Task: estimate the r2SCAN+SOC result for Y4RuIr (C2/c).
Answer: density of states within about 0.4 eV of the Fermi level 0.751 states/eV per atom

Q: What does HSE06 give for MgAg2Ga5 (Pbam)?
A: The density of states within about 0.4 eV of the Fermi level is 0.291 states/eV per atom.

Task: estimate the PBEsol result for Pd8AuSn6 (R-3).
Answer: density of states within about 0.4 eV of the Fermi level 0.392 states/eV per atom

Task: estimate the r²SCAN result for a Hf dopant on a Zr site (Hf_Zr) (next to 2 N and 2 O) in Zr8N3O2 (C2/m) (1 of 16 replaced).
Answer: density of states within about 0.4 eV of the Fermi level 0.475 states/eV per atom

Q: What does r²SCAN give for a Sb dopant on a Te site (Sb_Te) (site 2 of 3) in Hf2STe3 (Pm) (1 of 12 replaced)?
A: The density of states within about 0.4 eV of the Fermi level is 0.230 states/eV per atom.

Q: What does r²SCAN give for TiTaV2O6 (R3)?
A: The density of states within about 0.4 eV of the Fermi level is 0.329 states/eV per atom, the spin polarisation near the Fermi level is -23.14 % and the largest spin moment on one atom is 2.156 μB.

Task: estimate the PBEsol result for an Ag dopant on a Mn site (Ag_Mn) in MnCo2Sn (Fm-3m) (12.5% Ag-doped).
Answer: density of states within about 0.4 eV of the Fermi level 0.587 states/eV per atom, spin polarisation near the Fermi level 19.60 %, net spin moment of the cell 35.97 μB and largest spin moment on one atom 3.171 μB

Task: estimate the r²SCAN result for a neutral missing Y atom (v_Y) in YRh3Cu2 (P6/mmm) (periodic cell with 36 atoms).
Answer: density of states within about 0.4 eV of the Fermi level 0.974 states/eV per atom

Task: estimate the r²SCAN result for a Ga dopant on a Pb site (Ga_Pb) in Th5Pb3 (P63/mcm) (1 of 12 replaced).
Answer: density of states within about 0.4 eV of the Fermi level 0.801 states/eV per atom

Task: estimate the r2SCAN+D3(BJ)+SOC result for a Pt dopant on an Au site (Pt_Au) in Zr2AuAg (I4/mmm) (1 of 8 replaced).
Answer: density of states within about 0.4 eV of the Fermi level 0.921 states/eV per atom

Q: What does r2SCAN+rVV10 give for a Mn dopant on a Cu site (Mn_Cu) in LaNi4Cu (P-6m2) (1 of 6 replaced)?
A: The density of states within about 0.4 eV of the Fermi level is 0.765 states/eV per atom, the spin polarisation near the Fermi level is -41.22 %, the net spin moment of the cell is 10.22 μB and the largest spin moment on one atom is 3.697 μB.

Q: What does HSE06 give for a Ta dopant on a Ge site (Ta_Ge) in CuAl2-type iron digermanide (1 of 16 replaced)?
A: The density of states within about 0.4 eV of the Fermi level is 0.273 states/eV per atom, the spin polarisation near the Fermi level is 11.92 %, the net spin moment of the cell is 15.5 μB and the largest spin moment on one atom is 2.571 μB.

Q: What does r²SCAN give for a neutral H interstitial defect (H_i) in La5Ga2Sn (I4/mcm) (periodic cell with 32 atoms)?
A: The density of states within about 0.4 eV of the Fermi level is 0.927 states/eV per atom.

Q: What does PBEsol give for the neutral Rh self-interstitial (Rh_i) in Ba5Rh2Au (Fmmm) (periodic cell with 32 atoms)?
A: The density of states within about 0.4 eV of the Fermi level is 0.642 states/eV per atom.

Task: estimate the AM05 result for a neutral missing Cu atom (v_Cu) (site 2 of 2) in AuCu6In (P-6m2) (periodic cell with 24 atoms).
Answer: density of states within about 0.4 eV of the Fermi level 0.283 states/eV per atom

Q: What does HSE06 give for a neutral missing Ba atom (v_Ba) (next to 8 Au and 4 Si) in Ba2Au3Si (Pmm2) (periodic cell with 24 atoms)?
A: The density of states within about 0.4 eV of the Fermi level is 0.434 states/eV per atom.

Task: estimate the r²SCAN result for a vanadium dopant on an In site (4-fold site) in Pt3In7 (Im-3m) (1 of 28 replaced).
Answer: density of states within about 0.4 eV of the Fermi level 0.318 states/eV per atom, spin polarisation near the Fermi level 17.29 % and largest spin moment on one atom 2.736 μB

Task: estimate the LDA result for a neutral missing Co atom (v_Co) in HfCoAl5 (P4/mmm) (periodic cell with 28 atoms).
Answer: density of states within about 0.4 eV of the Fermi level 0.366 states/eV per atom

Q: What does HSE06 give for neutral Fe on the Zr site (Fe_Zr) (14-fold site) in Zr6FeGa2 (P-62m) (periodic cell with 27 atoms)?
A: The density of states within about 0.4 eV of the Fermi level is 0.693 states/eV per atom, the spin polarisation near the Fermi level is 3.95 %, the net spin moment of the cell is 2.961 μB and the largest spin moment on one atom is 3.311 μB.

Task: estimate the HISS result for hexagonal hafnium diboride.
Answer: density of states within about 0.4 eV of the Fermi level 0.083 states/eV per atom

Task: estimate the r²SCAN result for Zr substituting for W in WP2 (Cmc21) (1 in 12).
Answer: density of states within about 0.4 eV of the Fermi level 0.185 states/eV per atom

Q: What does HISS give for the neutral B self-interstitial (B_i) in VB3 (R-3m) (periodic cell with 32 atoms)?
A: The density of states within about 0.4 eV of the Fermi level is 0.156 states/eV per atom.

Task: estimate the TM result for Zr4AsS5 (C2/m).
Answer: density of states within about 0.4 eV of the Fermi level 0.428 states/eV per atom

Q: What does rev-vdW-DF2 give for a neutral missing C atom (v_C) (next to 6 Hf) in Hf3Zr2C4N (R-3m) (periodic cell with 30 atoms)?
A: The density of states within about 0.4 eV of the Fermi level is 0.209 states/eV per atom.